A V(O)⁰ center (site 6 of 7) in monoclinic Li1 O7 P2 Ti1 (space group P2_1, no. 4) (pure-element reservoirs, 44-atom supercell) was studied in r2SCAN+rVV10, where its formation energy E_f equals 4.6 eV.